r2SCAN run on V4Mo5 in C2/m finished: reflectivity at 450 nm = 58 %, reflectivity at 550 nm = 60 %, reflectivity at 633 nm = 60 %, reflectivity at 650 nm = 61 %
r2SCAN run on Mg6Ag2In in Immm finished: reflectivity at 450 nm = 83 %, reflectivity at 550 nm = 84 %, reflectivity at 633 nm = 84 %, reflectivity at 650 nm = 83 %
r2SCAN run on EuCoOS in #186 finished: reflectivity at 450 nm = 14 %, reflectivity at 550 nm = 12 %, reflectivity at 633 nm = 15 %, reflectivity at 650 nm = 15 %
r2SCAN run on Sr2Pt3GeSi4 in #115 finished: reflectivity at 450 nm = 48 %, reflectivity at 550 nm = 57 %, reflectivity at 633 nm = 61 %, reflectivity at 650 nm = 62 %